CdZnSSe (P3m1) / r²SCAN (remark: without LO-TO splitting) / highest-frequency Γ mode without LO–TO splitting 324 cm^-1
TiCu (P63/mmc) / SevenNet-l3i5 (machine-learned potential) (remark: without LO-TO splitting) / highest-frequency Γ mode without LO–TO splitting 172 cm^-1
CSn3O8 (R3m) / SevenNet-l3i5+D3(BJ) (machine-learned potential) (remark: without LO-TO splitting) / highest-frequency Γ mode without LO–TO splitting 1160 cm^-1
Li2PdO2 (Immm) / PET-OMat-S (machine-learned potential) (remark: without LO-TO splitting) / highest-frequency Γ mode without LO–TO splitting 592 cm^-1